Compound & Symmetry & System & measured & Method & Remark & Result \\
\hline
TiPd12Sn3 & No. 123 & Sn-site Sb (site 2 of 2), substituted fraction x = 1/6 & - & r2SCAN+D3(BJ)+SOC & - & density of states within about 0.4 eV of the Fermi level 0.302 states/eV per atom \\
PbSnSSe & R-3m & (10-10) surface, 6.0 Å film & - & rMS-RPBEl & - & electron affinity 3.9 eV \\
La2PdO2 & No. 139 & - & - & HSE06 & - & calculated band gap 0.4 eV \\
Mg2InCr3S8 & R-3m & Cl substituting for S (next to 3 Cr and 1 Mg), 1 in 16 & - & LDA & not the ground state; doubtful: it includes the strain energy of another functional's geometry & substitution energy 0.2 eV \\
Co2ZnGe (110) surface & No. 123 & t_film = 4.0 Å & - & v2-sregTM & - & net moment 0.6 μB per atom \\
SeS3 & No. 1 & - & - & r2SCAN+D3(BJ) & - & volume 26 Å³ per atom \\
Ta3RuSe8 & Cm & As substituting for Se (site 2 of 4), 1 in 16 & - & r2SCAN+rVV10 & - & substitution energy 1.6 eV \\
Ti3V2CN4 & No. 107 & neutral vanadium vacancy (next to 6 N), 50-atom supercell, referenced to the pure elements & - & PBEsol & - & defect formation energy 1.7 eV \\
BaSr2Ca4 & No. 156 & - & - & HSE06 & - & calculated band gap 0.0 eV \\
Co3Al (11-20) surface & No. 187 & t_film = 7.7 Å & - & r2SCAN & - & work function 4.3 eV \\
KMgH9C2O10 & P-1 & - & - & HSE06 & - & calculated widest gap near the Fermi level 6.770 eV; calculated gap between filled and empty levels 6.770 eV \\
Ca4O3F2 (001) surface & No. 12 & t_film = 14.3 Å & - & r2SCAN & - & ionization potential 5.3 eV \\
Pd13In3 & No. 38 & In-site Ga (next to 1 In and 11 Pd), substituted fraction x = 1/6 & - & BEEF-vdW & doubtful: it includes the strain energy of another functional's geometry & substitution energy -0.1 eV \\
La3Te2S (10-10) surface & No. 164 & t_film = 11.2 Å & - & HSE12s & - & calculated band gap 0.0 eV \\
InGaAlP3 & No. 9 & neutral P on the Al site, 36-atom supercell & - & vdW-DF-cx & - & calculated widest gap near the Fermi level 0.611 eV; calculated gap between filled and empty levels 0.358 eV \\
rock-salt lead monoselenide & No. 225 & - & - & rSCAN & - & median energy of the optical transitions 2.874 eV \\
Mo2S3Te & Pmm2 & Fe substituting for Mo (site 4 of 4), 1 in 8 & - & HLE17 & doubtful: the moment doesn't fit the electron count, so bands are partly filled on this k-mesh & calculated gap between filled and empty levels 0.000 eV \\
ordered NbNiGe0.5Si0.5 & No. 99 & neutral Nb vacancy (next to 1 Ge, 4 Nb, 4 Ni and 4 Si), 24-atom supercell, referenced to the pure elements & - & HSE06 & doubtful: it includes the strain energy of another functional's geometry & defect formation energy 3.5 eV \\
BaPbCl4 & No. 123 & neutral Pb vacancy, 24-atom supercell & - & CAM-B3LYP & doubtful: the moment doesn't fit the electron count, so bands are partly filled on this k-mesh & calculated widest gap near the Fermi level 4.609 eV; calculated gap between filled and empty levels 0.000 eV; net spin moment of the cell 1.749 μB; largest spin moment on one atom 0.169 μB \\
TaMn4Ru & No. 216 & neutral Ta on the Ru site, 24-atom supercell & - & r2SCAN & doubtful: the average over energy may be far from the value at the Fermi level itself, and can even change the other way & density of states within about 0.4 eV of the Fermi level 1.121 states/eV per atom \\
MnFe3 & P4/mmm & (110) surface, 5.9 Å film & - & MACE-MPA-0 (machine-learned potential) & - & surface energy 2.4 J/m² \\
Zr2TaSi2 & No. 127 & - & - & HSE06 & - & elastic constant C44 140.6 GPa; Poisson's ratio (Hill average) 0.212 \\
TiTaMo3 & Fmm2 & (010) surface, 4.5 Å film & - & PBEsol & - & surface energy 2.7 J/m² \\
Ir3RuO8 & R-3 & - & - & MACE-MPA-0 (machine-learned potential) & - & bulk modulus 264 GPa \\
TaRhP & Pnma & (001) surface, 3.6 Å film & bulk TaRhP (C37 (Co2Si type), Pnma): band gap = 0 eV (a metal, no gap) & HSE06 & - & calculated band gap 0.0 eV \\
Mo2As2P & No. 44 & - & - & LDA & - & density of states within about 0.4 eV of the Fermi level 0.271 states/eV per atom \\
CaZrGe2O7 & No. 5 & - & - & DD-RSH-CAM & - & calculated band gap 7.7 eV \\
ordered Hf0.5Zr0.5As0.5P0.5 (11-20) surface & No. 160 & t_film = 7.3 Å & - & PBEsol & - & surface energy 1.9 J/m² \\
BaNi2Sn2O7 & No. 139 & neutral Sn vacancy, 24-atom supercell, referenced to the pure elements & - & HSE06 & not the ground state; doubtful: it includes the strain energy of another functional's geometry & defect formation energy 10.0 eV \\
AuCu (110) surface & No. 221 & t_film = 10.8 Å & - & HSE06 & - & work function 4.8 eV \\
La3Pt4Zn4 & No. 12 & neutral native La interstitial, 33-atom supercell & - & r2SCAN+SOC & - & density of states within about 0.4 eV of the Fermi level 0.513 states/eV per atom \\
KRuTeO6 & No. 149 & - & - & r2SCAN+D3(BJ) & not the ground state & largest spin moment on one atom 1.738 μB \\